Calculated properties

RPBE//rev-vdW-DF2 predicts that Zn(C2H5)2(a) + MoF5(a) → Zn(C2H5)2F(a) + MoF4(a) on a Mo(110) surface (remark: no saddle, as the path falls straight to the products) has a proposed-path barrier height with the reactants adsorbed far apart as the zero of energy of 0.35 eV. RPBE//rev-vdW-DF2 predicts that the RhCl3* + Al* → RhCl2* + AlCl* step on the (111) surface of Rh (remark: no saddle, as the path falls straight to the products; the top lies below the separated reactants or products) has a proposed-path barrier height with the reactants adsorbed far apart as the zero of energy of -0.29 eV. r2SCAN+rVV10//rev-vdW-DF2 gives the reaction AlH3* + RhCl3* → AlH3Cl* + RhCl2* on the Al/Rh-terminated RhAl(110) surface (remark: the same calculation in rev-vdW-DF2 missed its lab check; no saddle, as the path falls straight to the products) a proposed-path barrier height with the reactants adsorbed far apart as the zero of energy of 0.04 eV. RPBE//rev-vdW-DF2 predicts that the formation of MoNCl* and HCl* from MoNCl2* and H* on the (001) facet of β-Mo2N terminated by both molybdenum and nitrogen (remark: probably too high; no saddle, and the path may rise further) has a proposed-path barrier height with the reactants adsorbed far apart as the zero of energy of 2.32 eV. r2SCAN+rVV10//rev-vdW-DF2 gives the reaction TaI* + H* → Ta* + HI* on N-terminated ε-TaN(10-11) (remark: the same calculation in rev-vdW-DF2 missed its lab check; no saddle, and the path may rise further) a proposed-path barrier height with the reactants adsorbed far apart as the zero of energy of 3.74 eV. RPBE//rev-vdW-DF2 gives the reaction acac* + HCOOH* → Hacac* + HCOO* on Cu(111) (Hacac: acetylacetone (enol), acac: acetylacetonate) (remark: no saddle, as the path falls straight to the products) a proposed-path barrier height with the reactants adsorbed far apart as the zero of energy of 0.27 eV. optB88-vdW//rev-vdW-DF2 predicts that the conversion of Al(CH3CH(CH2)CH3)3* and ScBr3* into Al(CH3CH(CH2)CH3)3Br* and ScBr2* on aluminum/scandium-terminated Al3Sc(111) (remark: the same calculation in rev-vdW-DF2 missed its lab check; no saddle was found on the path) has a proposed-path barrier height with the reactants adsorbed far apart as the zero of energy of 1.19 eV. optB88-vdW//rev-vdW-DF2 gives the surface step MoCl* + H* → Mo* + HCl* over Si-terminated MoSi2(112) (tetragonal phase) (remark: the same calculation in rev-vdW-DF2 missed its lab check; no saddle was found on the path; the top lies below the separated reactants or products) a proposed-path barrier height with the reactants adsorbed far apart as the zero of energy of 2.41 eV.